Simulation summary

Crystal	Symmetry	Method	Result	lab value
monoclinic LiHoMgWN4	Pc	r²SCAN, of the electrons alone, at long wavelengths	refractive index anisotropy (Δn) 0.127; refractive index n 2.289	-
rhombohedral Mg5Sn3(CN2)2N6	R-3m	r²SCAN, of the electrons alone, at long wavelengths	refractive index anisotropy (Δn) 0.017	-
HgZnSi2As3P	Pc	r²SCANh, of the electrons alone, at long wavelengths	refractive index anisotropy (Δn) 0.035; refractive index n 3.373	-
monoclinic TiO(SeO3)	C2/m	r²SCAN, of the electrons alone, at long wavelengths	refractive index anisotropy (Δn) 0.166; refractive index n 2.189	-
LaWN3	R3c	r²SCANh, of the electrons alone, at long wavelengths	refractive index anisotropy (Δn) 0.412; refractive index n 3.218	-
rhombohedral MgZn3Si3As6S	R3	r²SCANh, of the electrons alone, at long wavelengths	refractive index anisotropy (Δn) 0.003; refractive index n 2.946	-
rhombohedral NaLiSn2Br3Cl3	R3	r²SCAN, of the electrons alone, at long wavelengths	refractive index anisotropy (Δn) 0.037; refractive index n 1.946	-
monoclinic Sr2YSb3Te8	C2/m	r²SCAN, of the electrons alone, at long wavelengths	refractive index anisotropy (Δn) 0.956; refractive index n 3.395	-
monoclinic SrCaTa2Nb2O12	P2/c	r²SCANh, of the electrons alone, at long wavelengths	refractive index anisotropy (Δn) 0.090; refractive index n 1.996	-
orthorhombic SnGeS2	Pmc21	r²SCANh, of the electrons alone, at long wavelengths	refractive index anisotropy (Δn) 0.166; refractive index n 3.135	-
monoclinic NaCuMgSiS4	Pc	r²SCAN, of the electrons alone, at long wavelengths	refractive index anisotropy (Δn) 0.019; refractive index n 2.168	-
monoclinic Rb4Re2O9	C2/c	r²SCAN0, of the electrons alone, at long wavelengths	refractive index anisotropy (Δn) 0.032; refractive index n 1.632	-
Ta3V5O20	P1	r²SCAN+U, of the electrons alone, at long wavelengths	refractive index anisotropy (Δn) 0.112; refractive index n 2.181	-
chalcopyrite CuBSe2	I-42d	HSE06, of the electrons alone, at long wavelengths	refractive index anisotropy (Δn) 0.034; refractive index n 2.776	-
tetragonal V2O5	P42/mbc	r²SCAN+U, of the electrons alone, at long wavelengths	refractive index anisotropy (Δn) 0.229; refractive index n 2.156	V2O5 (Pmmn): refractive index 2.42
monoclinic InGa7N8	Cm	r²SCANh, of the electrons alone, at long wavelengths	refractive index anisotropy (Δn) 0.032; refractive index n 2.320	-
CaCrP2O7	P-1	PBEsol+U, of the electrons alone, at long wavelengths	refractive index anisotropy (Δn) 0.051; refractive index n 1.776	-
hexagonal BaZnGeO4	P63	r²SCAN, of the electrons alone, at long wavelengths	refractive index anisotropy (Δn) 0.025; refractive index n 1.803	-
Gd3Al5O12	Ia-3d	HSE06, on the structure from r²SCAN, of the electrons alone, at long wavelengths	refractive index anisotropy (Δn) 0.000; refractive index n 1.842	-
triclinic GaVO4	P-1	r²SCAN+U, of the electrons alone, at long wavelengths	refractive index anisotropy (Δn) 0.038; refractive index n 1.972	-
monoclinic CaZnTaN3	Cc	HSE06, of the electrons alone, at long wavelengths	refractive index anisotropy (Δn) 0.076; refractive index n 2.286	-
monoclinic Ti2SnO6	C2/m	B3LYP, of the electrons alone, at long wavelengths	refractive index anisotropy (Δn) 0.393; refractive index n 2.163	-
monoclinic Na2Mo2O7	C2/m	HSE06, of the electrons alone, at long wavelengths	refractive index anisotropy (Δn) 0.106; refractive index n 1.638	-
monoclinic Li7I8	Cm	r²SCAN, of the electrons alone, at long wavelengths	refractive index anisotropy (Δn) 0.137; refractive index n 1.952	-